{"compound": "otherwise clean Ge(001)-(2×1) surface", "system": "reaction SiCl2* → SiCl* + Cl* (decomposition of an adsorbed fragment; the group's Cl moves to a surface Ge atom that is bonded to its site) bridging neighbouring atoms of two dimers in one row (Ge and Ge), 2.56 nm² supercell", "method": "HSE06-D3(BJ)//r²SCAN+rVV10", "remark": "r2SCAN+rVV10 missed its lab check on barriers", "E_act [eV]": 0.69, "activation energy for the back reaction [eV]": 0.67}
{"compound": "amorphous InGaZnO4 with a low mass density of 5.24 g cm⁻³", "system": "Zn atom (bonded to 4 O; 3.83 Å from the defect) at an O vacancy holding one H (charge -1; as H on metal; the missing O was bonded to 2 In and 2 Zn; nearest metals Zn at 2.1 Å, In at 2.2 Å, In at 2.3 Å, Zn at 2.3 Å and Ga at 3.4 Å)", "method": "r2SCAN meta-GGA", "remark": "not checked against measurements; a learned potential made the glass; it may ionize in a larger cell; metals trap two of the electrons, and in HSE06 such forms are almost never as stable as charge +1; without the cell's charged background, about 0.2 eV higher per unit of positive charge; with the core hole its sign may differ", "initial-state Zn 1s core-level binding energy shift relative to the Zn average in the defect-free film [eV]": 0.23, "Zn 1s binding energy shift without final-state effects, relative to the same atom in the absence of the defect [eV]": 0.09}
{"compound": "the reaction Ru(cymene)(chd)* → Ru(chd)* + cymene* on Ru(0001)", "system": "chd: 1,3-cyclohexadiene, cymene: p-cymene", "method": "rev-vdW-DF2", "remark": "this method missed its lab check; the path may rise further; only an estimate, as no saddle converged", "ETS − EIS, with the adsorbed reactant as initial state [eV]": 1.08, "ETS − E(gas-phase reactant) [eV]": -0.76}
{"compound": "adsorption system of NO on hydroxylated Al2O3(0001) (α phase), 15.3 bridging OH nm^-2", "system": "coverage 0.73 × 10¹⁴ cm⁻², molecular state", "method": "r²SCAN+rVV10", "remark": "not checked against measurements", "ΔE_ads (negative means binding) [eV]": -0.30}
{"compound": "dissociation of adsorbed HCl into Cl* and H* on Rh(111) at a Cl precoverage of 7.0 nm⁻²", "system": "supercell area of 1.01 nm²", "method": "RPBE//rev-vdW-DF2", "ETS − EIS, with the adsorbed reactant as initial state [eV]": 0.81, "transition-state energy relative to the separately adsorbed products [eV]": 0.57}
{"compound": "α-cristobalite SiO2(101) with 4.9 single silanols per nm²", "system": "Sn atom (in C6H18N3Sn; bonded to 3 N, and to O of the surface) of the adsorbed product of the step O-H* + Sn(NMe2)4 → O-Sn(NMe2)3* + HNMe2, coverage 0.61 per nm²", "method": "PBEsol ΔSCF on r²SCAN+rVV10 geometries", "remark": "not checked against measurements; the product may have lower forms", "core-level Sn 3d5/2 binding-energy shift (relative to Sn bonded to 4 N in gaseous Sn(NMe2)4) [eV]": 1.29}
{"compound": "ferroelectric orthorhombic HfO2", "system": "substitutional Ce impurity at the Hf site", "method": "DD-RSH-CAM", "remark": "less sure for a partly filled d or f shell; the carriers may be the host's own; a charge may not be stable; not checked against measurements", "(-1/-2) double acceptor level above the valence band [eV]": 6.64, "(-1/-2) double acceptor level below the conduction band [eV]": 0.47}
{"compound": "gas-phase reaction Se(NEtMe)2 → Se(NEtMe) + NEtMe", "method": "a collision-limit estimate on r²SCAN-D4//PBE0-D3(BJ)", "remark": "not checked against measurements", "log10 of an upper bound on the high-pressure rate constant in s⁻¹ at 200 °C": 4.2, "log10 of an upper bound on the high-pressure rate constant in s⁻¹ at 300 °C": 7.1, "log10 of an upper bound on the high-pressure rate constant in s⁻¹ at 400 °C": 9.1}
{"compound": "the aqueous cleavage of the Si-O bond of SiF3-OSi(OH)3 (a cluster model of SiO2) by HCl", "system": "3 further explicit waters, etchant at 1 mol/L, its parts already together, associative path", "method": "ωB97M-V/C-PCM//B3LYP-D4", "remark": "this method missed its lab check; the change with temperature is unreliable", "log10 of the reaction rate per bond in 1/s from the Eyring equation at 80 °C with the preassociated etchant complex at 1 M": -0.3}
{"compound": "m-ZrO2", "system": "substitutional Zn impurity at the Zr site, charge state -2, free-carrier scattering neglected, defect concentration 1 × 10²⁰ cm⁻³, T = 300 K, RTA", "method": "HSE06 (partly with r²SCAN force constants) + T-matrix and Boltzmann transport", "remark": "the same calculation in r2SCAN missed its lab check on dopants that give free carriers; the defect's scattering is probably a little low; the host's anharmonic force constants fit less well than usual", "frequency at which the cumulative κL reaches 50% of its total [THz]": 2.6, "cutoff phonon mean free path for 50% accumulation of κ_lat [nm]": 23}
{"compound": "Si(nPr)Cl3 adsorbed on bare Co(0001)", "system": "coverage 1.19 per nm², reacted: split into SiC3H7Cl (on Co) and 2 × Cl (on Co), 2 Si-Cl bonds opened", "method": "rev-vdW-DF2", "remark": "the same calculation in r2SCAN+rVV10 missed its lab check; other products may be lower", "E_ads for reactive adsorption from the gas phase (negative if exothermic) [eV]": -2.41}
{"compound": "amorphous In-Ga-Zn oxide (In:Ga:Zn = 1:2:1)", "system": "Ga atom (neighbours O at 1.83, 1.84, 1.89 and 1.92 Å; nearest metal Ga at 2.73 Å; 2.02 Å from the defect) at an O vacancy (charge +1; the missing O was bonded to 1 In and 2 Ga; nearest metals In at 1.7 Å, Ga at 2.0 Å, Ga at 2.0 Å, Ga at 3.6 Å and Ga at 3.8 Å)", "method": "HSE06 on r²SCAN geometries", "remark": "a learned potential made the glass; this form is never the stable one in HSE06", "atomic s spin population ρs in the PAW sphere [electrons]": 0.003, "p-electron spin moment of the atom within its PAW sphere [electrons]": 0.007, "nd↑ − nd↓ in the atom's PAW sphere [electrons]": 0.007}
{"compound": "the gas-phase reaction Al(CH3)3 + SiH3OH → Al(OSiH3)(CH3)2 + CH4", "system": "second reactant: a molecular model of a lone silanol, in its smallest model; surface modeled: silica", "method": "ωB97M-V//ωB97X-D3(BJ)", "remark": "not checked against measurements", "reaction enthalpy ΔHr (298 K) [kJ mol⁻¹]": -170.6, "reaction Gibbs energy ΔrG at 100 °C and 1 bar [kJ mol⁻¹]": -166.8, "reaction Gibbs energy ΔrG at 200 °C and 1 bar [kJ mol⁻¹]": -164.8, "reaction Gibbs energy ΔrG at 300 °C and 1 bar [kJ mol⁻¹]": -162.6, "reaction Gibbs energy ΔrG at 400 °C and 1 bar [kJ mol⁻¹]": -160.1}
{"compound": "gallium dangling bond back-bonded to three nitrogen atoms near the interface of SiO2 on polar GaN faces", "system": "0.7 Å into the GaN from interface 1, the Ga face, (0001), of GaN against SiO2, total charge 0, reaction: Ga• + H2 → Ga-H + H", "method": "HSE06 hybrid DFT", "remark": "one path at one site in one model; the released atom ends up bonded, not free; the reactants have a lower arrangement; not checked against measurements", "initial-state energy relative to the isolated neutral dangling bond and gas-phase H2 [eV]": 0.56}
{"compound": "gas-phase reaction TeCl(NMe2) → TeCl + NMe2", "method": "CCSD(T)//PBE0-D3(BJ)", "remark": "not checked against measurements; spin-orbit coupling is treated only roughly", "bond strength as the dissociation enthalpy at T = 298 K [kJ mol⁻¹]": 200.2}
{"compound": "H2 on the Si-terminated (111) surface of C54-phase TiSi2", "method": "rev-vdW-DF2", "remark": "this method missed its lab check on binding energies", "Gibbs free energy change on adsorption (harmonic) at 200 °C and 10 Pa [eV]": 0.62, "Gibbs free energy change on adsorption (harmonic) at 300 °C and 10 Pa [eV]": 0.74, "Gibbs free energy change on adsorption (harmonic) at 400 °C and 10 Pa [eV]": 0.87}
{"compound": "NbC", "space_group": "Fm-3m", "system": "substitutional Al impurity at the C site, Δμi ≤ 0 and vacancy E_f ≥ 0 as the only bounds on the rich limits, no limits from other compounds", "method": "optB86b-vdW on r²SCAN geometries", "remark": "not checked against measurements", "Al impurity formation energy in the Nb-rich limit, referenced to bulk Al [eV]": 4.39, "Al impurity formation energy in the C-rich limit, referenced to bulk Al [eV]": 4.52}
{"compound": "the gas-phase dissociation ZrBr2⁺ → ZrBr + Br⁺", "method": "ωB97M-V//ωB97X-D3(BJ)", "remark": "not checked against measurements; a ground state's spin is unsure", "dissociation energy at 0 K [eV]": 9.18}
{"compound": "dissociation of adsorbed BF3 into adsorbed BF2 and F on Ir(211)", "method": "r²SCAN+rVV10//rev-vdW-DF2", "remark": "not checked against measurements", "energy change of the surface reaction, each species adsorbed on its own [eV]": -0.06}
{"compound": "potassium–barium neutral-atom pair in isolation", "system": "different orbitals for different spins, lowest state found", "method": "scalar-relativistic ωB97M-V", "remark": "unlike r2SCAN's", "net number of unpaired spins at a separation of 0.3 Å": 3, "net number of unpaired spins at a separation of 1.4 Å": 1}
{"compound": "the Al adatom on Al/Lu-terminated L12 Al3Lu(100)", "system": "ideal cut, lowest-energy termination", "method": "r2SCAN meta-GGA", "remark": "not checked against measurements", "effective formation energy (stoichiometric bulk reference, 300 °C) [eV]": 1.13}
{"compound": "gas-phase reaction Ir(allyl)(cod) + NH3 → Ir(NH2)(cod) + propene", "system": "cod: 1,5-cyclooctadiene", "method": "r²SCAN-D4//PBE0-D3(BJ)", "remark": "not checked against measurements; the saddle lies below the separated products; the barrier from the reactants' complex may be much higher", "HTS − ΣH(separated reactants) at 298 K, one step [kJ mol⁻¹]": 33.9}
{"compound": "HfO2 (polar orthorhombic Pca2₁) doped with Cr on 18.8% of the cation sublattice and charge-balanced by vacancies on 4.69% of O sites", "system": "zero stress, one Hf26Cr6O61 special quasirandom structure (SQS)", "method": "DFT (PBEsol)", "remark": "not checked against measurements", "unit-cell parameter a [Å]": 5.169, "lattice constant b [Å]": 5.002, "unit-cell edge c [Å]": 5.022}
{"compound": "(110) face of bare tungsten", "system": "ordered monolayer of the alcohol C12H26O (R-OH → RO* + ½ H2, R = dodecyl), coverage 3.54 molecules nm⁻², 1 per surface cell", "method": "rev-vdW-DF2", "remark": "this kind of calculation missed its lab check", "d_SAM (top uncoated-surface atom to top adsorbate atom, excl. H) [Å]": 11.2}